r²SCAN predicts that orthorhombic Hf₄ZnIn₂ in Cmmm has an unscreened Drude ħω_p of 3.64 eV, a minimum Drude plasma frequency over polarization directions of 1.93 eV, a lowest plasmon energy ħω_pl of 14.90 eV, a total solar absorptance of an opaque surface of 42 %, a visible light transmittance of a 10 nm film of 17 % and a width of the photon-energy range with hyperbolic dispersion of 0.00 eV.